First-principles data

Within DFT (LDA), Zr3V3Au2 (space group R32) (remark: doubtful: it includes the strain energy of another functional's geometry) is found to have a ΔH_mix relative to V3Au (Pm-3n) and Zr3Au (Pm-3n) of 60.80 meV atom⁻¹.